Crystal  Space group  System  Method  Calculated band gap [eV]  experiment
Al4Rh5Zr  -  (101) surface slab, about 9 Å thick (on the ordered crystal's own axes), with Ga for the outermost Al  HSE06  0.00  -
SrAu5Ga  I-4m2  (100) surface, 10.7 Å film  HSE06  0.00  -
FeRuScZr (110) surface  No. 216  4.5 Å film  HSE06  0.00  -
ordered MoGe0.5Si1.5  No. 99  -  HSE06  0.00  -
Au3GeSc4 (10-10) surface  No. 166  6.8 Å film  r2SCAN  0.00  -
Hf3MoRu2  -  (110) surface slab, about 11 Å thick, with Fe for the outermost Ru  HSE06  0.00  -
Li2PbF6  P-31m  (11-20) surface, 5.0 Å film  HISS  5.68  -
Ca2In6Mg  -  (10-10) surface slab, about 11 Å thick (on the ordered crystal's own axes), with Al for the outermost In  PBEsol  0.00  -
Al4GaInSSe5  No. 8  -  HSE06+D3(BJ)  1.93  -
Fe3Sn (10-10) surface  No. 194  9.3 Å film  r2SCAN  0.00  -
Ag4Zr  No. 12  -  optB86b-vdW  0.00  -
C49 TiSi2  Cmcm  (110) surface, 17.0 Å film  HSE12s  0.00  bulk TiSi2 (C49, Cmcm): band gap 0 eV (metallic, no gap)
InNTi2 MAX phase (10-10) surface  -  10.6 Å film  r²SCAN+SOC  0.00  bulk InNTi2 (Cr2AlC type, P63/mmc): band gap 0 eV (a metal, no gap)
LiMgLa2Rh2Si4  C222  -  HSE06  0.00  -
GaS (010) surface  No. 58  9.3 Å film  HSE06  0.00  bulk GaS (β): band gap 2.5 eV (indirect)
Ca2CuPd2 (100) surface  No. 71  4.2 Å film  HSE06  0.00  -
Br2CdI2Pb  No. 12  -  r²SCAN+rVV10  2.88  -
C5OTi6  No. 12  -  vdW-DF3-opt1  0.00  -
MgScHfFe  P4mm  (110) surface, 10.8 Å film  HSE06  0.00  -
ordered Cs0.8K0.2H  -  (11-20) surface slab, about 9 Å thick (on the ordered crystal's own axes)  HSEsol  2.90  -
MoTa3  No. 51  -  LDA  0.00  -
AgIn  -  (100) surface slab, about 13 Å thick (on the ordered crystal's own axes)  r2SCAN  0.00  -
Co5Te6  R-3  -  TM  0.00  -
ordered Cs0.5K0.5C (010) surface  No. 62  14.6 Å film  HSE06  3.40  -
GaAl4PAs4  Imm2  (100) surface, 8.0 Å film  HSEsol  1.86  -
NiO6Y2Zn (11-20) surface  No. 148  10.9 Å film  PBEsol  0.49  -
pyrite-type N2Si (110) surface  -  9.4 Å film  rSCAN  1.03  -
Co4Ni  No. 87  -  PBEsol+DMFT  0.00  -
CeKSe4  No. 125  -  EV93  0.00  band gap 1.59 eV
Al3Zn4 (0001) surface  No. 176  11.5 Å film  HSEsol  0.00  -
LaAu2ZnAl2  P-3m1  -  v2-sregTM  0.00  -
Pd4RhTi5 (101) surface  No. 123  8.4 Å film  HSE06  0.00  -